Calculated properties

formula, symmetry, functional, r²SCAN adhesion energy per unit area on zinc (0001) [J/m2], Wad/W_coh with Zn(0001) (r2SCAN)
HfCuGe2, P4/nmm, DFT-r2SCAN, 1.45, 1.861